Computed values

When Ni16GeP5 (1-11) in P-1, triclinic (no spin) is calculated with DFT (r2SCAN), the surface energy is 1.87 J/m2.